When Hg5S4Se [Cm] is calculated with HSE06, the computed E_g^dir is 0.198 eV.
When AlInN2 [Pmn21] is calculated with r2SCAN, the computed E_g^dir is 1.490 eV. Experimentally, Al0.5In0.5N (alloy, wurtzite, P63mc) has an optical gap of 2.56 eV (film, sputtered on sapphire, degenerate n-type 10^20-10^21 cm-3, Burstein-Moss shifted).
When BaSrAg2S2Se [Cm] (at 2 GPa) is calculated with HSE12, the computed E_g^dir is 2.311 eV.
When CdHgTeSe [Cm] is calculated with HSE06, the computed E_g^dir is 0.544 eV and the m_h* (harmonic average over directions) is 0.126 m_e.
We ran HSE06 on RbNa2TaSe4 [I-42m] (at 2 GPa) and found that its computed E_g^dir is 2.867 eV.
We ran HSE06 on Sn3Be3Se4Te2 [P3m1] and found that its computed E_g^dir is 1.194 eV and its m_h* (harmonic average over directions) is 0.371 m_e.
When GaAl3PAs3 [Amm2] is calculated with M05-2X, the computed E_g^dir is 4.048 eV.
When Ba2ZrTiN4 [P4mm] ((001) biaxial strain, ε = +2.4%) is calculated with HSE06, the computed E_g^dir is 1.953 eV, the E(ε) − E(0) is 13.04 meV per atom and the average in-plane stress (tensile positive) is 5.090 GPa.
When lithium scandium oxide [I-42d] is calculated with HSE06, the computed E_g^dir is 6.581 eV.
When PbGe5Si2 [Pmm2] is calculated with HSE06 (remark: doubtful), the computed E_g^dir is 0.402 eV.
When SiBiSe3 [R-3] is calculated with HSE06+D3(BJ), the computed E_g^dir is 1.139 eV and the m_h* (harmonic average over directions) is 0.331 m_e.
When LaPtSbO6 [P312] is calculated with HISS, the computed E_g^dir is 5.402 eV.
When PtS2Cl2 [C2/m] (+0.8% uniaxial strain along [010]) is calculated with HSE06+D3, the computed E_g^dir is 1.355 eV, the E(ε) − E(0) is 0.426 meV per atom and the tension-positive uniaxial stress is 0.887 GPa.
When Mg2Cd3S5 [R-3m] ((10-10) biaxial strain, ε = -1%) is calculated with r2SCAN, the computed E_g^dir is 1.910 eV.
We ran HSE06 on Pb3S2Se [P4/mmm] and found that its computed E_g^dir is 0.752 eV and its m_h* (harmonic average over directions) is 0.136 m_e.
We ran WC on Sc2In2AlN5 [R-3m] and found that its computed E_g^dir is 1.893 eV.